Calculated properties

According to r²SCAN+rVV10, the etch step *SnF2 + *O + HF(g) + HF(g) → *SnF2-F + *O-H + HF(g) (HF splitting its H-F bond over SnF2 and O, with a second HF as the proton's relay) on fluorinated rutile SnO2(110), with 4.7 terminal F and 4.7 bridging F per nm² (at a site with one Sn that starts bonded to O at 2.02, O at 2.02, O at 2.03, O at 2.03, F at 2.08 and F at 2.08 Å, 1.29 nm² cell) (remark: sensitive to the slab's thickness; charges from the smooth valence density) has a Bader charge of the reacting O atom at the transition state of -1.29 e and a Bader charge of the reacting Sn atom at the transition state of 2.64 e. At the r²SCAN+rVV10 level, the etch step *TiBr2 + HBr(g) → *TiBr2-Br + H (on 1 O), where Br is shared with Ti (HBr splitting its H-Br bond; once the site has reacted with 2 HBr) on bare anatase TiO2(001) (1.28 nm² cell) (remark: the reference surface relaxed to a lower form; the surface is metastable, as it has a lower form) shows a Bader charge of the reacting O atom at the transition state of -1.23 e, a Bader charge of the reacting Ti atom at the transition state of 2.19 e, a Bader charge of the reacting Br atom at the transition state of -0.45 e and a Bader charge of the reacting H atom at the transition state of 0.39 e. At the r²SCAN+rVV10 level, the reaction Y-O-H* + GaMe3 → Y-O-GaMe2* + CH4 (next cycle's ligand exchange; following O-H* + YCp3 → O-Y(C5H5)2* + CpH and then O-Y(C5H5)2* + H2O → O-Y(C5H5)(OH)* + CpH and then O-Y(C5H5)(OH)* + H2O → O-Y(OH)2* + CpH; the grafted Y is bonded to three O and one OH of the surface) on α-cristobalite SiO2(101) with 4.9 single silanols per nm² (1.63 nm² cell) (remark: a surface group had already gained or lost an atom, unlike in the equation; the starting fragment isn't quite the equation's; charges from the smooth valence density) shows a Bader charge of the reacting O atom at the transition state of -1.33 e, a Bader charge of the reacting H atom at the transition state of 0.43 e, a Bader charge of the reacting Ga atom at the transition state of 1.43 e and a Bader charge of the reacting C atom at the transition state of -0.33 e. According to r²SCAN+rVV10, the etch step *Al + *OH + HF(g) + NH3(g) → *Al-F + H2O(g) + NH3(g) (HF turning OH into H2O, with NH3 as the proton's relay) on hydroxylated α-Al$_2$O$_3$(1$\bar{1}$02) with 4.1 terminal and 4.1 bridging OH per nm² (in-plane cell area of 1.22 nm²) (remark: the saddle covers only a later part of the step; charges from the smooth valence density) has a Bader charge of the reacting O atom at the transition state of -1.38 e, a Bader charge of the reacting F atom at the transition state of -0.86 e and a Bader charge of the reacting N atom at the transition state of -1.29 e.